According to r2SCAN+rVV10, the (0 0 1) triclinic S4 Sb1 Tl3 surface (space group No. 2) (Tl termination above S, from the bulk band edges) has a VBM depth below vacuum of 5.0 eV.
According to r2SCAN with HSE06 band edges, an interstitial H atom (H_i) in monoclinic Er1 F1 Mo1 O4 (space group No. 14) (at the chemical potential limit most favorable to the defect) has a defect formation energy of the +1 charge state for E_F at the valence band edge of -2.68 eV, a defect formation energy of the 0 charge state for E_F at the valence band edge of 1.13 eV and a defect formation energy of the -1 charge state for E_F at the valence band edge of 6.58 eV.
According to HSE06, Sc on Ga's site next to interstitial H in wurtzite GaN (space group P63mc) has a metastable charge-state transition level (0/-1) referenced to the VBM of 1.59 eV and a metastable charge-state transition level (0/-1) under the CBM of 1.61 eV.
According to r2SCAN with HSE06 band edges, F on O's site in MgSe2O5 (space group Pbcn) (site 8d at 0.19 0.21 0.16, in the growth that favours it most) has a ΔH_f (E_F = E_VBM + E_g/2) of 1.51 eV.
At the HSE06 level, the (2 0 -1) α-Bi2Ti4O11 surface (O (out of BiTiO2) termination above BiTiO (out of BiTiO2) and O, from the bulk band edges) shows a VBM depth below vacuum of 6.9 eV.
At the r2SCAN with HSE06 band edges level, a Sr vacancy (V_Sr) in cubic Al1 Nb1 O6 Sr2 (space group No. 225) (at the chemical potential limit most favorable to the defect) (remark: further charges may be stable) shows a ΔH_f (E_F = E_VBM + E_g/2) of 0.34 eV.
At the r2SCAN+rVV10 level, the (0 2 1) monoclinic Cu2 Si1 Te3 surface (space group No. 9) (a half layer of Te termination above Cu, Te and Cu and, on the other side, a half layer of Te termination above Cu, Te and Si) shows an average surface energy of the two slab faces of 0.58 J/m^2 and a half the trace of the mean surface stress tensor (tensile positive) of 0.4 N/m.
According to r2SCAN, interstitial Ni (Ni_i) diffusion in trigonal La2 O3 (space group No. 164) (hexagonal, q=+2, unpaired electrons: 2) (remark: The lowest form's or the saddle's largest moves, in the smaller cell and then in HSE06, add up to over 0.8 Å, so HSE06's value is less sure) has a migration energy in the (0 0 1) plane of 1.07 eV and an upper bound to the energy barrier for migration in three dimensions of 2.01 eV.
According to r2SCAN with HSE06 band edges, a Pt vacancy (V_Pt) in pyrite PtP2 (at the chemical potential limit most favorable to the defect) (remark: further charges may be stable) has a defect formation energy of the +3 charge state for E_F at the valence band edge of 4.96 eV, a defect formation energy of the +2 charge state for E_F at the valence band edge of 4.86 eV, a defect formation energy of the +1 charge state for E_F at the valence band edge of 4.52 eV, a defect formation energy of the 0 charge state for E_F at the valence band edge of 4.75 eV, a defect formation energy of the -1 charge state for E_F at the valence band edge of 5.31 eV and a defect formation energy of the -2 charge state for E_F at the valence band edge of 6.15 eV.
At the r2SCAN level, a self-localized electron in chalcopyrite ZnSnP2 (remark: no self-trapped carrier was found) shows a trapping energy of 0.00 eV.
At the r2SCAN level, a neutral Ge vacancy in Cr5Ge3 (space group I4/mcm) (site 4a at 0 0 0.25, Ge-rich) shows an unrelaxed formation energy E_f of 0.05 eV and a change in total magnetic moment of 0.0 μB.
At the r2SCAN with HSE06 band edges level, an O vacancy (Vac_O) in orthorhombic Ca2 Cl1 O4 V1 (space group No. 57) (8e site (0.46, 0.23, 0.62)) (remark: further charges may be stable) shows a charge-state transition level (+2/+1) referenced to the VBM of 2.59 eV, a charge-state transition level (+2/+1) under the CBM of 2.34 eV, a charge-state transition level (+1/0) referenced to the VBM of 3.33 eV and a charge-state transition level (+1/0) under the CBM of 1.60 eV.
According to r2SCAN+rVV10 with HSE06 band edges, a Te vacancy (V_Te) in trigonal As2 Ge2 Te5 (space group No. 164) (2d position, fractional coordinates 1/3, 2/3, 0.41, growth conditions that best promote this defect) (remark: further charges may be stable) has a ΔH_f (E_F = E_VBM + E_g/2) of 0.93 eV.
According to r2SCAN with HSE06 band edges, N on O's site in β-PtO2 (space group Pnnm) (in equilibrium with the phases into which the crystal would decompose) has a defect formation energy of the +1 charge state for E_F at the valence band edge of 1.65 eV, a defect formation energy of the 0 charge state for E_F at the valence band edge of 2.42 eV and a defect formation energy of the -1 charge state for E_F at the valence band edge of 4.36 eV.
According to r2SCAN with HSE06 band edges, antisite S on the Zn sublattice (S_Zn) in monoclinic S1 Se2 Zn3 (space group No. 9) (4a (0.02, 0.42, 0.01)) has a number of unpaired electrons in the +2 charge state of 0.00, a number of unpaired electrons in the +1 charge state of 1, a number of unpaired electrons in the 0 charge state of 0.00, a number of unpaired electrons in the -1 charge state of 1 and a number of unpaired electrons in the -2 charge state of 0.00.
At the r2SCAN level, dilute substitutional B on the Si site (B_Si) in orthorhombic Pt3 Si1 (space group No. 62) shows a solution energy E_sol at solute saturation of -0.01 eV and a ΔV on adding the solute of -4.2 Å³ per solute atom.
According to r2SCAN, the (10-10) surface of ErPtSn (space group P-62m) (ending in Er over Pt) has an electron work function of 3.5 eV.
At the r2SCAN+rVV10 level, the (0 0 1) triclinic P1 S2 Sc1 Se2 surface (space group No. 2) (S termination above Se) shows an out-of-plane displacement of outer sulfur atoms (positive away from the slab centre) of 0.01 angstrom.
At the r2SCAN with HSE06 band edges level, substitutional Ti on the Ta site (Ti_Ta) in monoclinic RbTaO3 (space group No. 12) (Wyckoff position 4h (0, 0.19, 0.5)) shows a zero-phonon line for electron capture in charge state 0 of 3.84 eV, a structural relaxation energy after a defect of charge 0 captures an electron of 1.50 eV, an average vibrational quantum for electron capture by a centre of charge 0 of 60 meV, a lower bound on the Huang–Rhys factor S for electron capture in charge state 0 of 25.0, a classical electron capture barrier ΔE_b (initial charge 0) of 0.91 eV and a peak photon energy emitted if electron capture by the 0 charge state is radiative of 2.34 eV.
According to HSE06, a defect pair of substitutional N on the O site and substitutional C on the Si site (N_O–C_Si) in α-quartz SiO2 (space group No. 154) has a magnetic moment (q = 0) of 1 μB and a magnetic moment (q = -1) of 0 μB.
Experiment gives SiC (phase not stated) an ionisation energy of 6.5 eV (approximate value). At the r2SCAN level, the (01-12) 21R-SiC surface (C termination above Si and C, from the bulk band edges) shows a VBM depth below vacuum of 6.1 eV.
At the DD-RSH-CAM level, a N vacancy (V_N) in monoclinic CdC4N2H4Cl2 (space group No. 12) shows a charge-state transition level (+1/0) referenced to the VBM of 0.64 eV, a charge-state transition level (+1/0) under the CBM of 5.10 eV, a charge-state transition level (0/-1) referenced to the VBM of 3.90 eV and a charge-state transition level (0/-1) under the CBM of 1.83 eV.
At the r2SCAN level, the (011) surface of BaAg2VS4 (space group I222) (ending in half a plane of Ba over S) shows a direction-averaged surface stress (tensile positive) of 0.2 N/m.
According to r2SCAN+rVV10 with HSE06 band edges, substitutional F on the S site (F_S) in orthorhombic GeS2 (space group No. 43) (Wyckoff 16b, (x, y, z) = (0.09, 0.27, 0.41)) has a number of unpaired electrons in the +1 charge state of 0.00, a number of unpaired electrons in the 0 charge state of 1 and a number of unpaired electrons in the -1 charge state of 0.00.
At the HSE06 level, the (1 1 6) tetragonal Cu2 Nb1 Nd1 O8 Sr2 surface (space group No. 140) (a half layer of O termination above 2 O, from the bulk band edges) (remark: 4f levels left out) shows an EA of 3.9 eV.
According to r2SCAN with HSE06 band edges, antisite Y on the vanadium sublattice (Y_V) in scheelite-type YVO4 (remark: further charges may be stable) has a charge-state transition level (-1/-2) referenced to the VBM of 1.71 eV and a charge-state transition level (-1/-2) under the CBM of 2.69 eV.
At the r2SCAN level, the (2 1 0) rutile GeO2 surface (space group No. 136) (O termination above O, Ge and O, from the bulk band edges) shows a VBM depth below vacuum of 8.8 eV.
At the r2SCAN with HSE06 band edges level, substitutional C on the N site (C_N) in γ-Ge3N4 (space group No. 227) shows an emission FWHM at 300 K for electron capture in charge state 0 of 0.51 eV.
According to r2SCAN, the (0 0 1) monoclinic Cl2 O7 Sm2 Ta2 surface (space group No. 12) (a half layer of O termination above Cl, from the bulk band edges) (remark: 4f levels left out) has a VBM depth below vacuum of 8.9 eV.
At the r2SCAN with HSE06 band edges level, substitutional Al on the Zn site (Al_Zn) in kesterite-type Cu2ZnSnS4 (at the chemical potential limit most favorable to the defect) shows a ΔH_f (E_F = E_VBM + E_g/2) of 0.41 eV.
At the r2SCAN level, a disordered solid solution of NbNi0.5Cr0.5P (space group No. 62) shows a formation energy per atom of -0.8 eV/atom.
At the HSE06 level, a S vacancy (V_S) in tetragonal Ba2 Ge1 S10 Sb4 (space group No. 135) (Wyckoff position 16i (0.02, 0.32, 0.13)) (remark: further charges may be stable) shows a charge-state transition level (+2/0) referenced to the VBM of 0.65 eV and a charge-state transition level (+2/0) under the CBM of 1.20 eV.